First-principles data

Compound & Case & Functional & Remark & Result \\
\hline
hydroxylated α-cristobalite SiO2(101) (single silanols, 4.9 OH/nm²) & band of the O-H stretch of OH bonded to B (one mode per cell) at the reacting site before the step B-O-H* + HfCl4 → B-O-HfCl3* + HCl (earlier: BCl3 binds at O-H and loses Cl as HCl, then H2O replaces the grafted group's Cl with OH, releasing HCl (twice)), cell covering 1.6 square nanometres & r2SCAN+rVV10 & such values missed their lab check in r2SCAN+rVV10 & harmonic wavenumber 3808 cm-1; anharmonic wavenumber (Morse estimate) 3624 cm-1; harmonic wavenumber with D in place of H 2772 cm-1 \\
otherwise H-covered Si(111) & band of the antisymmetric Si-Cl stretch of Cl bonded to Si (one mode per cell) at the reacting site after the step SiHCl3(g) → SiHCl2* + Cl* (at two neighbouring top atoms (bare Si and bare Si)), 1.2 nm² cell & r2SCAN+rVV10 & the product may have lower forms & harmonic wavenumber 566 cm-1 \\
hydroxylated monoclinic HfO2(001), with 7.6 bridging OH per nm² & band of the antisymmetric Hf-O stretch of O bonded to three Hf (mixed with the symmetric Hf-O stretch of OH bonded to two Hf; the 3rd highest in wavenumber of 3 such; one mode per cell) at the reacting site after the step O-H* + HfCl4 → O-HfCl3* + HCl, 1.1 nm² cell & PBEsol & such values missed their lab check in r2SCAN+rVV10; the product may have lower forms; less sure, as it couples to atoms that were held & harmonic wavenumber 490 cm-1 \\